- short-circuited Ru/wz-Al₀.₆₇Sc₀.₃₃N/Ru heterostructure with all layers (0001)-oriented, 8 cation planes thick, ordered alloy with zigzag chains of the rarer cation, hcp Ru strained to fit the film, abrupt single-domain model, with 1 N added for each outermost cation at its top interface, polarized away from the top interface: LDA on r2SCAN+rVV10 geometries (remark: not checked against measurements) change in the top electron barrier on going from the stoichiometric to the off-stoichiometric interface 0.91 eV
- α-Al₂O₃, (Ga(Al) + F(O)) complex, charge 0, spin 1/2, about C1 symmetry, nucleus: O with 3 Al at 1.82 to 1.94 Å and 1 Ga at 1.93 Å, 1.93 Å from the atom with the most spin: r2SCAN on HSE06 geometries (remark: this charge is never the stable one) ¹⁷O quadrupole coupling constant 2.39 MHz, ∫(ρ↑ − ρ↓) dV over the atom's Voronoi cell 0.086 electrons